| formula | symmetry | case | theory | remark | result |
|---|---|---|---|---|---|
| hexagonal lanthanum sesquioxide | P3̄m1, No. 164 | complex of a zirconium-on-lanthanum substitution and a nitrogen-on-oxygen substitution, charge +3, spin 1/2, on the O site with 4 La at a mean 2.39 Å, about C1 symmetry, nucleus: O with 1 Zr at 2.17 Å and 3 La at 2.38 to 2.47 Å, 2.81 Å from the atom with the most spin | HSE06 hybrid DFT | - | p-orbital spin population in the atom's PAW sphere 0.017 electrons |
| amorphous InGaZnO4 with 6.9 OH per nm² | - | band of the O-H stretch of OH bonded to Ga (one mode per cell) at the reacting site after the step O-H* + O-AlMe2* → (O)2AlMe* + CH4 (earlier: AlMe3 monomer binds at O-H and loses Me as CH4), 1.2 nm² cell | rev-vdW-DF2 | such values missed their lab check in r2SCAN+rVV10; one small patch, and a learned potential made the glass; the product may have lower forms | harmonic normal-mode frequency 3678 cm-1 |
| hydroxylated bixbyite Y2O3(111), with 3.1 bridging OH per nm² | - | etch step *Y + *OH + HCl(g) + H2O(g) → *Y-Cl + H2O(g) + H2O(g) (HCl turning OH into H2O, with H2O as the proton's relay), 1.94 nm² cell | HSE06-D3(BJ)//r2SCAN+rVV10 | not checked against measurements; a barrierless path may exist; a lower path may exist; the barrier may be largely the molecule's release from another site | activation energy from the adsorbed state 0.11 eV; saddle-point energy relative to the separated reactants -0.97 eV; activation energy of the reverse reaction, measured from the adsorbed products 1.89 eV; overall activation energy with desorption included, taken as the largest climb from any state to a later one 1.62 eV |
| wurtzite zinc monoxide | - | rhodium-on-zinc substitution, lowest-energy configuration for each charge state | HSE06 hybrid DFT | not checked against measurements | change in defect formation energy at -1.5% volumetric strain under hydrostatic deformation, charge state 0 78 meV; change in defect formation energy at +1.5% volumetric strain under hydrostatic deformation, charge state 0 -75 meV; strain-induced shift in formation energy under -2% in-plane biaxial strain on (001), charge state q = 0 100 meV; strain-induced shift in formation energy under +2% in-plane biaxial strain on (001), charge state q = 0 -119 meV; formation energy at -1% strain under [100] uniaxial stress relative to the unstrained crystal, charge state 0, energetically most favourable orientation 15 meV; formation energy at +1% strain under [100] uniaxial stress relative to the unstrained crystal, charge state 0, energetically most favourable orientation -17 meV |
| loss of one H atom from adsorbed NH₂ to the Al/Ru-terminated RuAl(110) surface, leaving NH* and H* | - | - | optB88-vdW//rev-vdW-DF2 | not checked against measurements | energy of reaction with all species adsorbed separately -0.57 eV |
| ZrO₂(1̄11) (monoclinic, hydroxylated, bridging OH at 4.5 nm⁻²) | - | surface O atom (bonded to 3 Zr, and to Ti of the adsorbate; 0.8 Å below the adsorbate-free surface's top heavy atom) beside the adsorbed product of the step O-H* + TiCl4 → O-TiCl3* + HCl, coverage 0.75 × 10¹⁴ cm⁻² | r2SCAN+rVV10 | the product may have lower forms | shortest O–Zr bond length 2.23 Å; maximum bond distance r_max(O–Zr) 2.44 Å; substrate–adsorbate bond distance d(O–Ti) 2.00 Å |
| amorphous In-Ga-Zn oxide (In:Ga:Zn = 3:1:1) | - | O atom (bonded to 3 In and 1 Zn at 2.01 to 2.18 Å), defect-free, quenched sample 6 | r2SCAN meta-GGA | such values missed their lab check; a learned potential made the glass | ¹⁷O C_Q -1.88 MHz; η_Q 0.29 |
| wurtzite aluminium nitride | P6₃mc, No. 186 | nickel-on-aluminum substitution, charge -2, spin 1/2, about Cs symmetry, nucleus: N with 4 Al at 1.88 to 1.90 Å, 3.18 Å from the atom with the most spin | HSE06 hybrid DFT | - | ¹⁴N isotropic hyperfine coupling constant 2.41 MHz; ¹⁴N dipolar HFCC A_dip (A∥ = A_iso + 2A_dip) 0.49 MHz; ¹⁴N NQCC -0.08 MHz; Voronoi atomic spin population ρ 0.008 electrons; s-orbital spin population in the atom's PAW sphere 0.001 electrons; p-orbital spin population in the atom's PAW sphere 0.004 electrons |
| zinc blende carborundum | - | diffusion of the Te(Si)-V(Si) complex, path: the lowest for long-range travel, charge +1 | r2SCAN meta-GGA | a rival form or path lies close; not checked against measurements | E_m(ΔV/V_0 = -1.5%, hydrostatic strain) 5.922 eV; E_m(ΔV/V_0 = +1.5%, hydrostatic strain) 5.387 eV; E_m under [110] uniaxial stress at -1% strain (most favourable orientation) 5.760 eV; E_m under [110] uniaxial stress at +1% strain (most favourable orientation) 5.571 eV |
| Rh atom inserted into amorphous La₂Si₂O₇ | - | q = +1 e, averaged over the simulation cells | r2SCAN meta-GGA | a learned potential made the glass | Bader charge of Rh at the migration saddle point 0.56 e; net spin moment at the migration saddle point 0.0 μB; nearest-neighbor distance of Rh at the transition state of migration 2.02 Å; strain energy of the glass at the transition state of migration 2.45 eV |
| bare Ge(100), with buckled dimers (p(2×2)) | - | Ge atom (in Cl2Ge; bonded to 2 Cl, and to Ge of the surface) of reacted GeCl4 (split into Cl2Ge (on Ge) and 2 × Cl (on Ge)), coverage 0.78 per nm² | r2SCAN+rVV10 | other products may be lower | shortest Ge–Cl bond length 2.42 Å; maximum bond distance r_max(Ge–Cl) 2.44 Å; d(Ge_ads–Ge_surf) 2.55 Å; height h above the top non-H atom of the adsorbate-free slab 2.0 Å |
| unbroken Si–O bond near the interface of HfO₂/SiO₂ on (110) silicon | - | 1.0 Å into the amorphous SiO2 from interface 1, the upper (110) face of Si against SiO2, total charge 0, reaction: among the atoms of Si-O + H2, a step that breaks H-H and forms O-H and Si-H | HSE06 hybrid DFT | one path at one site in one model; may include a change elsewhere in the stack; not checked against measurements | relative energy of the final state (zero: separated neutral site and H₂ gas molecule) 1.79 eV |
| O absorbed interstitially just under the Si-terminated ZrSi₂(021) surface | - | axes c < a < b, 1.6 O atoms/nm², most stable site 2.58–5.16 Å below the surface | rev-vdW-DF2 | - | perpendicular height of oxygen measured from the outermost atoms of the clean surface -4.06 Å; O–Si nearest-neighbour distance 1.65 Å; O–Zr nearest-neighbour distance 2.10 Å; net charge on oxygen (Bader partitioning) -1.51 e |
| a-Al₂O₃/bixbyite In₂O₃(001) | - | Al atom (bonded to 4 O at 1.75 to 1.84 Å; 1.9 Å from the defect's centre; 0.9 Å into the amorphous Al2O3 from the interface) at an O vacancy (charge 0; 0.1 Å into the amorphous Al2O3 from the interface) in a stack | HSE06 ΔSCF | atoms' shifts narrowly missed their lab check; one small model of the interface; includes a wider rearrangement of the stack; the frozen core made Al's shifts 12% off in test molecules | Al 2p chemical shift from the average binding energy in the bulk-like region of the amorphous Al₂O₃ in the absence of the defect -0.19 eV |
| reaction CH3OH* → CH3* + OH* on Ir(211) precovered with 1.6 (MeCp) per nm² | - | cell cross-section 1.82 nm^2 | RPBE//rev-vdW-DF2 | a lower path, on which other bonds change too, may exist; the clean surface's cell may differ in width | coverage-induced shift of the transition-state energy from its clean-surface value, both relative to the gas phase 0.16 eV |
| LiF (100) surface | - | reaction Li* + F* + CF3COOH(g) → Li(CF3COO)* + HF(g) at a top Li atom (originally bonded to 5 F), 1.18 nm^2 surface supercell | ωB97M-V//r2SCAN+rVV10 | not checked against measurements | ligand-uptake reaction energy 0.26 eV |